First-principles data

InGaZnO4 [P2/m], antimony substitutional on gallium, row-ordered Ga/Zn, charge state +1, S = 1/2, approximate Cs symmetry; DD-PBE0 on HSE06 geometries (remark: this charge is never the stable one); total net spin on gallium atoms: 0.04 electrons; total net spin on indium atoms: 0.01 electrons; total net spin on oxygen atoms: 0.62 electrons; total net spin on antimony atoms: 0.29 electrons; total net spin on zinc atoms: 0.04 electrons